r2SCAN+rVV10 predicts that an isolated Au adatom on strained Ag(111) (in-plane ε$_{xx}$ = ε$_{yy}$ = −1.5%) has a d$_{TS}$(ad–Ag), shortest, lowest-barrier hop of 2.64 Å, an adatom z coordinate at the saddle point of the easiest hop, with the clean surface's topmost atom at z = 0 of 2.06 Å, a QTAIM (Bader) charge at the saddle point of the lowest-barrier hop of -0.31 e and an abs(μ$_{spin}$) on the adatom (Hirshfeld, easiest-hop saddle) of 0.00 Bohr magnetons.